ωB97M-V//PBE0-D3(BJ) run on gas-phase reaction CH3N(CH3)CHO → CH3N(CH2)CHO + H (remark: not checked against measurements) finished: molar reaction enthalpy at 298 K = 388.3 kJ/mol
ωB97M(2)//PBE0-D3(BJ) run on gas-phase reaction AsH3 → AsH + H2 (remark: not checked against measurements) finished: enthalpy change of the reaction at 298 K = 170.7 kJ/mol
optB88-vdW//PBE0-D3(BJ) run on the gas-phase reaction Ru(tmm)(CO)3 → Ru(CO)3 + tmm, tmm: trimethylenemethane (remark: not checked against measurements; a species has a lower, rearranged form) finished: molar reaction enthalpy at 298 K = 414.5 kJ/mol
ωB97M(2)//PBE0-D3(BJ) run on gas-phase reaction Al(MeCp)(CH3)2 → AlH(CH3)2 + cyclo[C(CH2)CHCHCHCH] (remark: the same calculation in ωB97M-V missed its lab check) finished: molar reaction enthalpy at 298 K = 194.4 kJ/mol
PW6B95-D3(BJ)//ωB97X-D3(BJ) run on WCl5 + N2H4 → W(NH2NH)Cl4 + HCl (gas-phase protonolysis) (remark: the same calculation in ωB97M-V missed its lab check on transition metals' reaction enthalpies; strong spin-orbit coupling is left out) finished: ΔH of reaction at 298 K = -46.9 kJ/mol
PW6B95-D3(BJ)//ωB97X-D3(BJ) run on TaCl5 + H2O2 → Ta(OOH)Cl4 + HCl (gas-phase protonolysis) (remark: the same calculation in ωB97M-V missed its lab check on transition metals' reaction enthalpies) finished: ΔH of reaction at 298 K = -15.8 kJ/mol
PW6B95-D3(BJ)//ωB97X-D3(BJ) run on the gas-phase ligand exchange Ni(CH2CHCH2)2 + AlCl3 → Ni(CH2CHCH2)Cl + Al(CH2CHCH2)Cl2 (remark: not checked against measurements) finished: ΔH of reaction at 298 K = 109.3 kJ/mol
CCSD(T)//PBE0-D3(BJ) run on gas-phase reaction cyclo[CH2CH2CH2CH2CH2CH2] → cyclo[CH2CH2CH2CH2CH2CH] + H finished: molar reaction enthalpy at 298 K = 413.8 kJ/mol
ωB97M(2)//PBE0-D3(BJ) run on gas-phase reaction Al(CH3O)I2 → AlI2 + CH3O (remark: not checked against measurements) finished: molar reaction enthalpy at 298 K = 457.6 kJ/mol
ωB97M(2)//PBE0-D3(BJ) run on the gas-phase reaction SiH3(NMe2) + H2O → SiH3(OH) + HNMe2 (remark: not checked against measurements) finished: enthalpy change of the reaction at 298 K = -34.2 kJ/mol
PBE0-D3(BJ) run on gas-phase reaction Ni(Me-amd)2 → Ni(CH3NCNCH3)(Me-amd) + CH3, Me-amd: N,N'-dimethylacetamidinate (remark: not checked against measurements) finished: molar reaction enthalpy at 298 K = 330.5 kJ/mol, reaction entropy ΔS at T = 298 K and p = 1 bar = 199 J/(mol K)
ωB97M(2)//PBE0-D3(BJ) run on the gas-phase reaction SiI4 + H2S → SiI3(SH) + HI (remark: not checked against measurements) finished: enthalpy change of the reaction at 298 K = 19.6 kJ/mol
PBE0-D3(BJ)//ωB97X-D3(BJ) run on gas-phase reaction SiCl(CH3)3 + SiH(NH2)3 → SiH(CH3)3 + SiCl(NH2)3, second reactant: a molecular model of a hydride on nitride; surface modeled: silicon nitride (remark: not checked against measurements) finished: ΔH of reaction at 298 K = -1.8 kJ/mol
PW6B95-D3(BJ)//ωB97X-D3(BJ) run on silylation channel of the gas-phase NiCl2 + Si2H6 reaction leading to Ni(SiH3)Cl + SiH3Cl (remark: not checked against measurements) finished: ΔH of reaction at 298 K = 35.4 kJ/mol
rev-vdW-DF2//PBE0-D3(BJ) run on the gas-phase reaction SiH3N(C(CH3)(NCH(CH3)2))(CH(CH3)2) → CH3CH(CH3)NC(CH3)NC(CH3)CH3 + SiH4 (remark: not checked against measurements) finished: molar reaction enthalpy at 298 K = 117.3 kJ/mol
PBE0-D3(BJ)//ωB97X-D3(BJ) run on gas-phase oxidative addition IrCp + SiH4 → IrH(SiH3)Cp (remark: the same calculation in ωB97M-V missed its lab check on transition metals' reaction enthalpies; strong spin-orbit coupling is left out) finished: ΔH of reaction at 298 K = -302.4 kJ/mol